{"formula": "[As(C2H4NO2)(OH)2] species in an aqueous medium", "case": "seesaw, singlet, ligand bound by 1 amine N and 1 carboxyl O; ligand, in any protonation state: glycinate", "xc": "B3LYP-D4/C-PCM with 12 explicit outer waters", "mean bond length from As to the ligand's amine N [Å]": 2.038, "mean bond length from As to the ligand's carboxyl O [Å]": 2.452, "mean bond length from As to hydroxide [Å]": 1.817, "number of hydrogen bonds donated to the outer waters": 4, "number of hydrogen bonds accepted from the outer waters": 4}